Q: What does r2SCAN+rVV10 give for Mn2FePtPd2 (space group P4mm) (+3% uniaxial strain along [110]) (remark: not the ground state)?
A: The reflectance at 589 nm is 51.80 %, the RI at 589 nm is 2.369, the extinction coefficient at 589 nm is 2.882, the RI at 193 nm is 1.074 and the extinction coefficient at 193 nm is 1.837.

Task: estimate the DFT-r2SCAN result for Au2Ag2Ga (space group No. 127) (-1% strain applied along the [110] axis).
Answer: reflectance at 589 nm 81.44 %, RI at 589 nm 0.919, extinction coefficient at 589 nm 4.015, RI at 193 nm 1.149 and extinction coefficient at 193 nm 1.398

Task: estimate the DFT-r2SCAN result for SrMg2Cu (space group No. 63).
Answer: reflectance at 589 nm 60.29 %, RI at 589 nm 2.508, extinction coefficient at 589 nm 3.599, RI at 193 nm 0.603 and extinction coefficient at 193 nm 1.169

Q: What does AM05 give for antiperovskite Sc3InN (space group No. 221)?
A: The reflectance at 589 nm is 52.42 %, the RI at 589 nm is 4.161, the extinction coefficient at 589 nm is 2.889, the RI at 193 nm is 1.153 and the extinction coefficient at 193 nm is 2.024.

Task: estimate the DFT-r2SCAN result for NaGaTe2 (space group No. 166) (lattice parameters set to NaScTe2 values).
Answer: reflectance at 589 nm 36.93 %, RI at 589 nm 3.718, extinction coefficient at 589 nm 1.149, RI at 193 nm 1.249 and extinction coefficient at 193 nm 2.080

Q: What does r2SCAN+D3(BJ) give for silver(III) fluoride (AgF3) (space group No. 12) (remark: doubtful: a missing or small moment may come from starting with too little spin, or none)?
A: The reflectance at 589 nm is 24.23 %, the RI at 589 nm is 2.651, the extinction coefficient at 589 nm is 0.815, the RI at 193 nm is 0.878 and the extinction coefficient at 193 nm is 0.068.

Q: What does DFT-PBEsol give for Cu2SnAs2 (space group No. 122)?
A: The reflectance at 589 nm is 56.79 %, the RI at 589 nm is 4.413, the extinction coefficient at 589 nm is 3.399, the RI at 193 nm is 1.090 and the extinction coefficient at 193 nm is 2.364.

Task: estimate the DFT-r2SCAN result for PtTl2F6 (space group No. 164) (uniaxial ε_[1-100] = +3%, ε_⊥ = 0).
Answer: reflectance at 589 nm 11.64 %, RI at 589 nm 2.036, extinction coefficient at 589 nm 0.000, RI at 193 nm 2.388 and extinction coefficient at 193 nm 0.850

Task: estimate the BEEF-vdW result for AlB3NP3 (space group No. 6).
Answer: reflectance at 589 nm 27.61 %, RI at 589 nm 3.199, extinction coefficient at 589 nm 0.214, RI at 193 nm 2.469 and extinction coefficient at 193 nm 3.019

Q: What does r2SCAN+D3(BJ) give for VS2 (space group Fmm2)?
A: The reflectance at 589 nm is 42.22 %, the RI at 589 nm is 3.924, the extinction coefficient at 589 nm is 1.709, the RI at 193 nm is 1.074 and the extinction coefficient at 193 nm is 1.938.

Q: What does MGGAC give for KO2I (space group C2/c)?
A: The reflectance at 589 nm is 10.99 %, the RI at 589 nm is 1.992, the extinction coefficient at 589 nm is 0.019, the RI at 193 nm is 1.711 and the extinction coefficient at 193 nm is 0.314.

Q: What does AM05 give for MgPd3Cu2 (space group No. 164) (ε_biax = +1.5% in the (10-10) plane)?
A: The reflectance at 589 nm is 62.04 %, the RI at 589 nm is 2.251, the extinction coefficient at 589 nm is 3.627, the RI at 193 nm is 1.089 and the extinction coefficient at 193 nm is 1.313.

Q: What does DFT-PBEsol give for CaSnNb2O8 (space group I-4m2)?
A: The reflectance at 589 nm is 17.30 %, the RI at 589 nm is 2.423, the extinction coefficient at 589 nm is 0.039, the RI at 193 nm is 2.455 and the extinction coefficient at 193 nm is 1.258.

Q: What does DFT-PBEsol give for uranium diantimonide (USb2) (space group No. 129) (+1% strain applied along the [100] axis)?
A: The reflectance at 589 nm is 54.19 %, the RI at 589 nm is 3.533, the extinction coefficient at 589 nm is 3.210, the RI at 193 nm is 1.296 and the extinction coefficient at 193 nm is 2.757.

Task: estimate the DFT-r2SCAN result for Ca4WSnO8 (space group No. 123) (lattice parameters set to Sr4WSnO8 values).
Answer: reflectance at 589 nm 8.501 %, RI at 589 nm 1.790, extinction coefficient at 589 nm 0.203, RI at 193 nm 2.197 and extinction coefficient at 193 nm 0.902

Task: estimate the TM result for BaMg2Ag4 (space group I4/mmm).
Answer: reflectance at 589 nm 69.37 %, RI at 589 nm 1.349, extinction coefficient at 589 nm 3.478, RI at 193 nm 0.826 and extinction coefficient at 193 nm 1.313